compound & symmetry & system & theory & remark & result \\
\hline
cubic Y$_{2}$O$_{3}$ & Ia-3 & Ni at the Y position (Ni$_{Y}$), charge -1, spin 1, on the Y site with 6 O at a mean 2.28 Å, about S6 symmetry, nucleus: Y with 6 O at 2.22 to 2.36 Å, 3.97 Å from the atom with the most spin, mean of 6 alike & PBEsol on HSE06 geometries & - & net spin on the atom (in its Voronoi cell) 0.003 electrons \\
clean Pt(111) & - & ordered monolayer of the sulfonic acid C4H10O3S (R-SO3H → RSO3* + ½ H2, R = butyl), molecular coverage 5 nm⁻², 1 per periodic cell & r2SCAN+rVV10 on rev-vdW-DF2 geometries & this kind of calculation missed its lab check; such changes were mostly too negative; includes a rearrangement of the surface & change in work function on coating -2.43 eV \\
NH$_{2}$NH on CH$_{2}$CHCH$_{2}$-precovered Ru(0001) (2.9 CH$_{2}$CHCH$_{2}$/nm²) & - & cell cross-section 1.02 nm^2 & rev-vdW-DF2 & this method missed its lab check on clean surfaces & formation energy (against NH3(g) and H2(g)) 0.49 eV; change in adsorption energy from the clean surface (positive if weaker) 0.45 eV \\
chlorine-terminated Si(001)-2×1 surface & - & reaction P(SiH3)3(g) + Cl* → P(SiH3)2* + SiH3Cl(g) (exchange with a surface group; the two bonds swap partners) at a surface Si atom, slab area 2.36 nm² per cell & transition-state theory on HSE06-D3(BJ)//r2SCAN+rVV10 with a CCSD(T) cluster correction & not checked against measurements & log10 of the rate of crossing the barrier in s⁻¹ (from the gas at 1 Torr, per free site, 400 °C) -9.3; log10 of the rate of crossing the barrier in s⁻¹ (from the gas at 1 Torr, per free site, 600 °C) -7.4; log10 of the rate of crossing the barrier in s⁻¹ (from the gas at 1 Torr, per free site, 800 °C) -6.2; log10 of the rate of crossing the barrier in s⁻¹ (from the gas at 1 Torr, per free site, 1000 °C) -5.3; log10 of the rate constant of crossing the barrier in s⁻¹ (from the adsorbed state, 400 °C) -1.0; log10 of the rate constant of crossing the barrier in s⁻¹ (from the adsorbed state, 600 °C) 1.4 \\
Hf$_{0.5}$Zr$_{0.5}$O$_{2}$ in space group Pca2₁ (No. 29) & - & (011) epitaxial film, biaxial strain of -1%, alloy modelled by one Hf$_{16}$Zr$_{16}$O$_{64}$ SQS, spatially uniform switching via a tetragonal structure & r2SCAN+rVV10 & this method missed its lab check; real films switch at far lower fields & intrinsic coercive field from the path's steepest slope (forward) 14.4 MV/cm; intrinsic coercive field from the path's steepest slope (backward) 14.7 MV/cm \\
Ni(iPr-dad)2 adsorbed on Ni(111) & - & iPr-dad: 1,4-diisopropyl-1,4-diazabutadiene & r2SCAN+rVV10//rev-vdW-DF2 & the same calculation in rev-vdW-DF2 missed its lab check on binding energies & harmonic free energy of adsorption at 10 Pa (200 °C) -1.96 eV; harmonic free energy of adsorption at 10 Pa (300 °C) -1.59 eV; harmonic free energy of adsorption at 10 Pa (400 °C) -1.22 eV \\
SiHF$_{3}$(ads) → SiHF$_{2}$(ads) + F(ads) on the Ir(100) surface & - & - & harmonic transition-state theory on RPBE//rev-vdW-DF2 & the path may rise further; it probably has a faster way to split; only an estimate, as no saddle converged; a reactant or product has no intact minimum; further bonds break past the saddle & log10 of the backward rate constant in s⁻¹ (300 °C, per site at unit coverages) 12.8 \\
the aqueous cleavage of the Si-O bond of Si(OH)2F-OSi(OH)3 (a cluster model of SiO2) by HF & - & 1 further explicit water, etchant at 1 mol/L, associative path & ωB97M-V/SMD//B3LYP-D4 & this method missed its lab check & electronic energy of the third intermediate relative to the separated reactants (adduct) -23.9 kJ/mol; electronic energy of the fourth transition state relative to the separated reactants (Si-O breaks) -21.4 kJ/mol; electronic energy of the product complex relative to the separated reactants -43.3 kJ/mol \\
cubic BAs & F-43m & K at the B position (K$_{B}$) & DD-RSH-CAM & not converged with the cell's size; unreliable, as a larger cell changes the relaxation energy greatly & relaxation energy (hole capture at charge -1) 0.21 eV; mean phonon energy (hole capture at charge -1) 40 meV \\
C-on-Si substitution near the SiO$_{2}$/4H-SiC interface in polar-face model 3 & - & 5.8 Å into the 4H-SiC from interface 1, the Si face, (0001), of 4H-SiC against SiO2, at a site bonded to 4 C, Fermi level at the VBM of 4H-SiC, against graphite and Si & r2SCAN meta-GGA & one site in one model; not checked against measurements & formation energy (charge 0) 3.67 eV \\
β-Ga2O3 & C2/m & C on O's site next to Si on Ga's site, charge 0, at a 3-fold site of O and a 4-fold site of Ga, C1 symmetry & HSE06 at r2SCAN's lattice & - & mean distance from Si to 3 O neighbours (for the defect's Si) 1.672 Å; bond length C-Si (at the defect) 1.774 Å \\
SiH$_{4}$* → SiH$_{3}$* + H* on a RuSi(110) slab (CsCl type, Ru/Si-terminated) with a preadsorbed O coverage of 13.4 nm⁻² & - & cell cross-section 0.97 nm^2 & harmonic transition-state theory on optB88-vdW//rev-vdW-DF2 & the same calculation in rev-vdW-DF2 missed its lab check on clean surfaces' barriers; the layer has a lower arrangement that the search missed; the surface itself rearranges; counts from the reactant's rearranged layer; the top may be too high, as its layer is in a higher form than the reactant's; may include a further rebuilding of the surface; DFT didn't follow the whole path; an earlier saddle may be higher & log10 of the reaction probability per collision from the gas (300 °C, if the layer doesn't block it) -7.0 \\
ordered Mg$_{0.5}$Zn$_{0.5}$Se & P-4m2 & Ir at the Zn position (Ir$_{Zn}$), ordered alloy & HSE06 hybrid DFT & - & distance from the Ir atom to its nearest neighbour, Se (charge +2) 2.36 Å; displacement of the Ir atom from the lattice site (charge +2) 0.13 Å; distance from the Ir atom to its nearest neighbour, Se (charge +1) 2.43 Å; displacement of the Ir atom from the lattice site (charge +1) 0.02 Å; distance from the Ir atom to its nearest neighbour, Se (charge 0) 2.48 Å; displacement of the Ir atom from the lattice site (charge 0) 0.00 Å \\
bare RuAl(110) & - & surface Al atom (bonded to 6 Ru and 4 Al, and to Mg of the adsorbate; 0.1 Å below the adsorbate-free surface's top heavy atom; one of 2 alike) beside intact adsorbed MgCp2, coverage 1.00 per nm² & r2SCAN on r2SCAN+rVV10 geometries & partly dissociated, with a bond stretched by over 18%; at best metastable, as a reacted form is lower & Bader charge of Al (ground state) 1.75 e; Bader charge of Al (with the core hole, counting its charge) 0.30 e \\
oxygen interstitial near the heterointerface of an amorphous SiO$_{2}$ film on amorphous InGaZnO$_{4}$ & - & 1.2 Å into the amorphous InGaZnO4 from interface 1, bonded to 1 In + 1 O at charge +2, bonded to 2 Ga + 1 In at charge -2 & HSE06 hybrid DFT & one site in one model; the defect moves or rebonds away from this site; this method missed its lab check & effective correlation energy U (charge 0) 1.12 eV \\
baddeleyite (ZrO$_{2}$) & - & Al–Cl defect pair (Al$_{Zr}$–Cl$_{O}$), charge +1, spin 1/2, on the O site with 3 Zr at a mean 2.09 Å, about C1 symmetry, nucleus: O with 3 Zr at 2.06 to 2.17 Å, 2.65 Å from the atom with the most spin & HSE06 hybrid DFT & this charge is never the stable one & principal ¹⁷O hyperfine value (smallest in size) 1.33 MHz; principal ¹⁷O hyperfine value (middle in size) 1.59 MHz; principal ¹⁷O hyperfine value (largest in size) -32.0 MHz; core-polarization part of the isotropic ¹⁷O hyperfine coupling 9.34 MHz \\
one additional N atom incorporated in an amorphous W$_{2}$C matrix & - & in one cell, at the highest saddle of the easiest endless path, with nearby atoms W 2.04, W 2.05, W 2.07, W 2.32, W 2.37, W 2.56 Å away, without zero-point energy & RPBE on rescaled r2SCAN geometries & not checked against measurements; for H in metallic glasses such barriers are mostly above the measured ones; a learned potential made the glass & activation energy of permeation (per atom, from N2 gas) 1.99 eV \\
Y-doped AlN in the planar-constrained layered hexagonal phase (8.33% cation substitution, dopants sequentially filling neighboring (0001) planes) & - & Al$_{44}$Y$_{4}$N$_{48}$ supercell, cell shape and volume relaxed to zero stress & DFT (PBEsol) & not checked against measurements & lattice constant a 3.369 Å; lattice constant c 4.225 Å \\
ZrCl$_{3}$(NSi$_{2}$H$_{6}$) → ZrCl$_{3}$ + NSi$_{2}$H$_{6}$ (gas phase) & - & - & CCSD(T)//ωB97X-D3(BJ) & not checked against measurements & bond dissociation energy at 0 K 4.76 eV \\
product complex of the gas-phase abstraction MoH2(EtCp)2 + OH → MoH2(cyclo[C(CHCH3)CHCHCHCH])(EtCp) + H2O & - & spin doublet & ωB97X-D3(BJ) & - & entropy at 298 K and 1 bar relative to the separated reactants -109.1 J/(mol K); total Hirshfeld charge on the first reactant's atoms 0.18 e; net spin population on the first reactant's atoms 1.00 \\
BN & F-43m & Mn hopping between interstitial positions, path: the lowest for long-range travel, charge +2 & r2SCAN meta-GGA & a change of spin could lower the barrier; a rival form or path lies close; not checked against measurements & lowest principal value of the saddle's elastic dipole less the ground state's orientation average (positive if it expands the crystal) -16.4 eV; middle principal value of the saddle's elastic dipole less the ground state's orientation average (positive if it expands the crystal) 9.0 eV; highest principal value of the saddle's elastic dipole less the ground state's orientation average (positive if it expands the crystal) 19.7 eV \\
H-Ge(100) surface (2×1, 1 H on each dimer atom) & - & etch step (*Ge)GeI3 → *GeI + GeI2(g) (GeI2 leaving; once the site has reacted with 2 HI), supercell cross-section 1.28 nm² & HSE06-D3(BJ)//r2SCAN+rVV10 with a ωB97M-V cluster correction & not checked against measurements; may include the relief of strain in an etched pit & reaction energy (to the adsorbed products, before desorption) 0.25 eV \\
aqueous oxidation of an edge SiF$_{2}$-Si linkage in an H-terminated 10-atom Si cluster that represents the (100) surface, by H$_{2}$O$_{2}$ in the presence of NH$_{3}$ & - & cluster + 3 explicit waters, 1 mol dm⁻³ etchant as a preassociated complex, competing non-lowest path, multistep oxidation & ωB97M-V/C-PCM//B3LYP-D4 & this method missed its lab check & Gibbs energy barrier at 25 °C (largest rise from the reactants or any minimum reached first) 45.4 kJ/mol \\
the reaction Hf(NH2)Cp2* + H* → Hf(NH2)(Cp)* + CpH* on Hf/N-terminated HfN(100) & - & - & r2SCAN+rVV10//rev-vdW-DF2 & this method puts whole depositions too far uphill & reaction energy (each species adsorbed separately) 0.14 eV \\